According to r²SCAN, the recoil ejection of SiH2 from the surface of Si(111), with one H on each top Si atom, then modified (added H: 3.5 per nm²) (1.15 nm² cell, 0 K, initial velocity along the outward normal given to the whole SiH2 unit, which is anchored by 2 Si-Si bonds and whose Si sits 0.94 Å below the top atom) has a mean length of its Si-Si bonds to the surface (before the kick) of 2.37 Å, a mean Si-H bond length within the group (before the kick) of 1.49 Å and a total Bader charge of the group (before the kick) of 0.14 e.